First-principles data

formula	case	functional	remark	result
NbBr5(ads) on NbSi2(10-12) (Si-term., 3.3 N(CH3)2/nm² preadsorbed)	1.53 nm² cell	RPBE//rev-vdW-DF2	the same calculation in rev-vdW-DF2 missed its lab check on clean surfaces; the layer rearranges into a higher form than its reference, and a lower one may exist; it may split as it lands; the search may have missed a lower arrangement of the layer	ΔE_ads (negative for stable adsorption) 1.14 eV
RhF6 adsorbed on Si-terminated MnP-structured RhSi(011) (b < a < c) precovered with 12.6 Si nm⁻²	1.58 nm² cell	rev-vdW-DF2	this method missed its lab check on clean surfaces; the surface itself rearranges; the layer rearranges into a higher form than its reference, and a lower one may exist; an adsorbed state may be short-lived; it may split as it lands; the search may have missed a lower arrangement of the layer	ΔE_ads (negative for stable adsorption) -7.79 eV
GaMe3 adsorbed on α-cristobalite SiO2(101) with 4.9 NH2 per nm²	coverage 0.61 per nm², intact	HSE06-D3//r2SCAN+rVV10	not checked against measurements; the surface is metastable, as it has a lower form	binding energy to the surface (negative if bound) -1.18 eV
HCHO on CO/Ru(0001) at a precoverage of 9.8 CO/nm²	1.02 nm² cell	r2SCAN+rVV10//rev-vdW-DF2	the same calculation in rev-vdW-DF2 missed its lab check on clean surfaces	ΔE_ads (negative for stable adsorption) -1.29 eV; adsorption energy relative to that on the clean surface (positive = destabilized) 0.32 eV
O3 on Rh(111) in the presence of preadsorbed Cp (1.9 × 10¹⁴ cm⁻²)	1.57 nm² cell	optB88-vdW//rev-vdW-DF2	the same calculation in rev-vdW-DF2 missed its lab check on clean surfaces; includes a transfer of charge that depends on the cell, and is probably overstated; an adsorbed state may be short-lived; only a state on top of the layer, and a chemisorbed one may have been missed; it may split as it lands	ΔE_ads (negative for stable adsorption) -1.03 eV
Ta(NtBu)(NEt2)3 adsorbed on Si(110), with one H on each top Si atom	coverage 0.60 per nm², intact	HSE06-D3//r2SCAN+rVV10	not checked against measurements	binding energy to the surface (negative if bound) -0.96 eV
SiHMe3 adsorbed on GaN(0001), with NH2 on three in four of the top Ga atoms and NH3 on the rest	coverage 0.95 per nm², intact	ωB97M-V//r2SCAN+rVV10	not checked against measurements; the slab has an unscreened polarization field	binding energy to the surface (negative if bound) -0.40 eV
adsorbed MoO2Cl2 on Mo(321) with preadsorbed Al at 5.4 atoms/nm²	1.11 nm² cell	optB88-vdW//rev-vdW-DF2	the same calculation in rev-vdW-DF2 missed its lab check on clean surfaces; it may split as it lands	ΔE_ads (negative for stable adsorption) -5.36 eV
SiH2I2 adsorbed on fluorinated rutile TiO2(110), with 5.2 terminal F and 5.2 bridging F per nm²	coverage 0.87 per nm², intact	r2SCAN+rVV10	not checked against measurements; the gap nearly closes, so it's sensitive to the cell and method; depends on the slab's thickness; the surface is metastable, as it has a lower form; at best metastable, as a reacted form is lower in r2SCAN+rVV10	binding energy to the surface (negative if bound) -0.43 eV
cyclo-[CH2CH2CH2CHCH] on Al-terminated Ni2Al3(10-11)	-	RPBE//rev-vdW-DF2	the same calculation in rev-vdW-DF2 missed its lab check	ΔE_ads (negative for stable adsorption) -0.78 eV; ΔE_form (ref. CH4(g) and H2(g)) 4.59 eV
Al(CH3)3 adsorbed on the F-precovered (9.8 nm⁻²), Al/Ir-terminated IrAl(110) surface	1.02 nm² cell	r2SCAN+rVV10//rev-vdW-DF2	the same calculation in rev-vdW-DF2 missed its lab check on clean surfaces; the surface itself rearranges; the layer rearranges into a higher form than its reference, and a lower one may exist; an adsorbed state may be short-lived; it may split as it lands; the layer has a lower arrangement that the search missed; the search may have missed a lower arrangement of the layer; may include a further rebuilding of the surface	ΔE_ads (negative for stable adsorption) -3.09 eV
pyridine adsorbed on β-Si3N4(10-10) with 4.5 NH2 and 4.5 NH per nm²	coverage 0.76 per nm², intact	rev-vdW-DF2//r2SCAN+rVV10	not checked against measurements	binding energy to the surface (negative if bound) -0.55 eV